Computed values

Compound	Space group	Case	Functional	Result
Mg2Nb2O7 (magnesium niobium oxide)	C2/m, no. 12	-	DFT-r2SCAN	formation energy from the elements -3.0 eV/atom
HfSi3S8	C2/m, no. 12	-	HSE06@PBE	calculated E_gap 1.2 eV
Hg-Cu compound HgCu5	P4/mmm, no. 123	-	PET-MAD-S 1.6 (machine-learned potential)	relative total energy (P-62m phase taken as zero) -11.36 meV/atom
Pt4CoAl5	P4/mmm	on the lattice of Rh4CoAl5	DFT-HSE06	mean density of states in a window of roughly ±0.2 eV centred on EF 0.253 states/eV per atom; near-EF spin polarization 2.42 %; maximum local spin moment 1.338 μ_B